{"compound": "gaseous GaHI2⁺", "system": "doublet, cation of: hydridodiiodogallium", "method": "ωB97X-D3(BJ)", "d(Ga–H) [angstrom]": 1.525, "Ga–I distance (center to ligand) [angstrom]": 2.482, "H–Ga–I interatomic angle [degrees]": 139, "iodine–gallium–iodine angle [degrees]": 82}
{"compound": "the gas-phase silylation Pt(CH3)2(cod) + SiH4 → Pt(SiH3)(CH3)(cod) + CH4", "system": "cod: 1,5-cyclooctadiene", "method": "PW6B95-D3(BJ)//ωB97X-D3(BJ)", "remark": "not checked against measurements", "singlet TS enthalpy at 298 K with respect to the isolated reactants (step 1 of 2) [kJ mol⁻¹]": 60.0}
{"compound": "β-N₄Si₃", "system": "Cr_Si, charge 0, spin 1, about Cs symmetry, nucleus: Si with 4 N at 1.73 to 1.74 Å, 3.12 Å from the atom with the most spin, mean of 2 alike", "method": "DD-PBE0 on HSE06 geometries", "remark": "the isotropic part lacks core polarization", "isotropic hyperfine interaction with the ²⁹Si nucleus [MHz]": -8.73, "anisotropic part b of the silicon-29 hyperfine interaction (where A∥ = a + 2b) [MHz]": -1.01}
{"compound": "the gas-phase ion-pair formation e⁻ + AlMe(OMe) → AlMe⁺ + OCH3⁻ + e⁻", "method": "r²SCAN-D4//ωB97X-D3(BJ)", "remark": "not checked against measurements", "thermodynamic threshold (T = 0 K) [eV]": 9.65}
{"compound": "gaseous InH2(NH3)⁺", "system": "singlet, cation of: amminedihydridoindium", "method": "ωB97X-D3(BJ)", "zero-point vibrational energy [eV]": 1.395, "lowest vibrational frequency in the harmonic approximation [cm⁻¹]": 31, "highest harmonic vibrational frequency [cm⁻¹]": 3572}
{"compound": "gas-phase ion-pair formation e⁻ + CoMe(CO)2 → CoMe(CO)⁻ + CO⁺ + e⁻", "method": "B2GP-PLYP-D3(BJ)//ωB97X-D3(BJ)", "remark": "not checked against measurements", "thermodynamic threshold (T = 0 K) [eV]": 14.44}
{"compound": "gas-phase dissociative electron attachment e⁻ + SeMe(CF3) → Se(CF3)⁻ + CH3", "method": "B2GP-PLYP-D3(BJ)//ωB97X-D3(BJ)", "remark": "not checked against measurements", "thermodynamic threshold (T = 0 K) [eV]": -0.16}
{"compound": "the gas-phase dissociative ionization e⁻ + CoCl(tmeda) → CoCl⁺ + tmeda + 2 e⁻", "system": "tmeda: tetramethylethylenediamine", "method": "B2GP-PLYP-D3(BJ)//ωB97X-D3(BJ)", "remark": "not checked against measurements", "thermodynamic threshold (T = 0 K) [eV]": 11.26}